ωB97M-V//ωB97X-D3(BJ) gives the gas-phase ion-pair formation e⁻ + MoCl3(NEtMe) → MoCl3⁻ + NEtMe⁺ (rearranged) + e⁻ (remark: not checked against measurements) a thermochemical onset at 0 K of 5.47 eV. r²SCAN+rVV10 predicts that a Mo adatom on Rh(100) (remark: the program warned about an electronic state) has a dTS(ad–Rh), shortest, lowest-barrier hop of 2.20 Å, a height h at the TS of the most favorable hop, above the top atom of the clean surface of 1.66 Å, a Bader charge in the transition state (TS) of the easiest hop of 0.70 e and an adatom local spin magnetic moment, magnitude, by Hirshfeld analysis at the saddle of the minimum-barrier hop of 1.21 Bohr magnetons. transition-state theory on optB88-vdW//r²SCAN+rVV10 predicts that MoCl5 adsorbed on a full inhibitor layer of HCOOH (bound by HCOOH → CHO2* + ½ H2; 7.4 per nm²) on bare W(110) (1.48 nm² cell) (remark: not checked against measurements; with estimated vibrations) has an Arrhenius activation energy of molecular desorption at 400 °C of 1.75 eV, a log10 k_des (k_des in s⁻¹) for desorption of the intact molecule at 250 °C of 0.8, a log10 k_des (k_des in s⁻¹) for desorption of the intact molecule at 400 °C of 4.6 and a log10 k_des (k_des in s⁻¹) for desorption of the intact molecule at 550 °C of 7.0. transition-state theory on PBEsol gives a single Ru adatom at a B step (with a triangular microfacet), with Sn in every third site of its edge, of Ru(0001) (remark: the same calculation in r2SCAN+rVV10 missed its lab check on barriers; functionals disagree on its spin; the added element's arrangement is assumed) a ledge-diffusion hop rate per path along the step bottom at 25 °C of 3.8e-08 s⁻¹, a ledge-diffusion hop rate per path along the step bottom at 100 °C of 0.00038 s⁻¹, a ledge-diffusion hop rate per path along the step bottom at 250 °C of 14 s⁻¹ and a ledge-diffusion hop rate per path along the step bottom at 400 °C of 4700 s⁻¹. ωB97M-V/C-PCM//B3LYP-D4 gives the aqueous cleavage of the Al-N bond of [Al(OH)3-NH2]⁻ (a cluster model of AlN in an alkali) by HF (3 further explicit waters, etchant at 1 mol/L, a path on which the metal first binds the new group) (remark: this method missed its lab check; includes the metal's uptake of water; the metal may hold too few waters) a reactant-complex free energy at 25 °C, referenced to the free reactants of -63.1 kJ mol⁻¹, an activation free energy from the separated reactants to the first transition state (Al–F bond formation) at 25 °C of -55.8 kJ mol⁻¹, a ΔG of the intermediate vs. separated reactants (bond intact, new ligand other than H2O on the metal, 25 °C) of -110.3 kJ mol⁻¹, a Gibbs energy of the Al–N cleavage transition state (TS2) at 25 °C measured from the reactants at infinite separation of -102.2 kJ mol⁻¹ and a Gibbs free energy of the product complex relative to the separated reactants at 25 °C of -115.0 kJ mol⁻¹. scalar-relativistic r²SCAN predicts that a pair of neutral Cl and Hg atoms in vacuum (stationary Hg atom bombarded by Cl at the stated lab energy, classical treatment, repulsive wall only, lowest state found) (remark: not checked against measurements) has a nuclear contribution to the stopping cross section at 118 eV of 131 eV Å², a nuclear contribution to the stopping cross section at 353 eV of 244 eV Å², a nuclear contribution to the stopping cross section at 1177 eV of 445 eV Å² and a nuclear contribution to the stopping cross section at 3530 eV of 684 eV Å². DD-r²SCAN gives B on C's site next to Si on C's site in C (space group Fd-3m) (in its lowest form at each charge) (remark: the pair may not be bound) a lowest principal value of the elastic dipole tensor for q = -1, EF = E_VBM (positive = expansive) of 31.3 eV, an intermediate principal double-force moment of the defect (elastic dipole, positive = expansive), charge -1, Fermi level at the top of the valence band of 31.3 eV and a highest principal component of the elastic dipole tensor, P_max (charge state -1, Fermi level at the valence band maximum, positive for expansion of the host) of 31.9 eV. ωB97M-V//r²SCAN+rVV10 gives the reaction O-H* + TaCl5 → O-TaCl4* + HCl at a full inhibitor layer of (dimethylamino)trimethylsilane (bound by SiMe3(NMe2) + H* → SiC3H9* + C2H7N; 2.8 per nm²), less one molecule per cell, on amorphous SiO2 film surface with an areal OH density of 4.1/nm² (1.45 nm² supercell) (remark: not checked against measurements; one patch of a glass that a learned potential made; the slab has a lower form) a TS energy relative to separated reactants of -0.03 eV, an activation energy from the adsorbed state of 0.94 eV, a ΔE‡ shift of the TS level by the inhibitor (inhibited − uninhibited, best site on each) of 0.47 eV, a reaction energy with the products still adsorbed, referenced to the separated reactants of -0.58 eV and a reaction energy including product desorption, relative to the separated reactants of -0.21 eV. HSE06 on r²SCAN geometries gives the F-43m phase of InP with Si-for-In substitution at 6.25% of the In positions (doping level 1.2×10²¹ cm⁻³) (neutral dopant repeated periodically, cell clamped at the dopant-free r2SCAN+rVV10 lattice, SO coupling ignored) (remark: this method missed its lab check) a theoretical electron-induced band gap change in the pristine host (jellium model, equal carrier density) of -0.054 eV. r²SCAN+rVV10 predicts that the etch step (*N)2SiF2 + H2O(g) → (*N)SiF2(OH) + *NH (H2O breaking the Si-N back bond; once the site has reacted with 1 HF; the site also has a dative bond to *NH) on a-Si3N4 with 4.3 NH2/nm² and 4.3 NH/nm² (at the Si that starts bonded to F at 1.64, F at 1.68, N at 1.86, N at 1.96 and N at 1.97 Å, whose 1.96 Å bond breaks, 1.16 nm² cell) (remark: this method missed its lab check on barriers; a barrierless path may exist; a higher saddle may lie on the way; its edge-sharing tetrahedra may be unusually reactive; one patch of a glass that a learned potential made; one site of one small amorphous model; other bonds change too; the saddle covers only a later part of the step; the saddle covers only part of the step; the surface is metastable, as it has a lower form) has a reverse activation energy of 1.87 eV. ωB97M-V//ωB97X-D3(BJ) predicts that the gas-phase dissociative electron attachment e⁻ + Ga(tBu)2 → Ga(tBu) + tBu⁻ (remark: not checked against measurements) has a thermochemical onset at 0 K of 1.09 eV. DFT-r2SCAN gives a Zn atom (neighbours O at 1.99, 2.03, 2.05, 2.12 and 2.21 Å; nearest metal Ga at 2.97 Å; 4.72 Å from the defect) at an O vacancy (charge +1; the missing O was bonded to 2 Ga and 1 Zn; nearest metals Ga at 1.7 Å, Ga at 2.9 Å, Zn at 3.0 Å, Ga at 3.0 Å and Ga at 3.7 Å) in amorphous Ga-Zn mixed oxide with a molar Ga-to-Zn ratio of 1:1 (remark: not checked against measurements; a learned potential made the glass; the isotropic part lacks core polarization; this form is never the stable one in HSE06) an a_iso(⁶⁷Zn) of 15.7 MHz, a smallest-magnitude principal component of the zinc-67 hyperfine interaction of 15.2 MHz, a ⁶⁷Zn hyperfine tensor eigenvalue of second-largest magnitude of 15.5 MHz and a ⁶⁷Zn HFC tensor principal value of greatest magnitude of 16.4 MHz. DFT-r2SCAN gives an O atom (bonded to 1 In, 1 Ga and 1 Zn; 3.67 Å from the defect) at interstitial H (charge +1; as a hydroxyl; nearest metals Zn at 2.4 Å, In at 2.5 Å, Zn at 2.6 Å, Ga at 3.3 Å and Ga at 3.7 Å) in a-InGaZnO4 (low density, 4.75 g/cc) (remark: such values missed their lab check; a learned potential made the glass) a C_Q (e²qQ/h) of ¹⁷O of 5.39 MHz and a quadrupolar asymmetry parameter ηQ of 0.21. DFT-HSE06 predicts that monoclinic (P21/c) ZrO2 with Co on 6.25% of the cation sites and compensating vacancies on 3.12% of the O sites (stress-free, one quasi-random Zr30Co2O62 cell) has a ⟨ε^S⟩, static relative permittivity of 18.8, a smallest principal value of εr^S (static) of 16.2, an intermediate principal static κ at fixed strain of 19.7 and a maximum principal static dielectric constant, strain-clamped of 20.6. rev-vdW-DF2 gives the reaction CH3C(CH3)CH3* → CH3C(CH2)CH3* + H* on N-terminated ε-TaN(10-11) (remark: this method missed its lab check) an activation barrier relative to the adsorbed reactant of 0.11 eV. r²SCAN+rVV10 predicts that one Sb atom on free-standing monolayer h-BN with a single B vacancy whose 3 rim atoms are replaced by O (remark: this method missed its lab check) has a binding strength at the deepest site, measured from the isolated atom (positive if bound) of 0.19 eV, an energy at the penetration transition state, referenced to the free atom of 5.16 eV, a ΔE at the most stable site vs. bulk Sb of 2.60 eV, an energy relative to bulk Sb at the transition state for passing through of 7.95 eV, a ΔE_min (ref. adatom on pristine sheet) of -0.03 eV and a transition-state energy for passing through the sheet, relative to an adatom on the pristine sheet of 5.32 eV.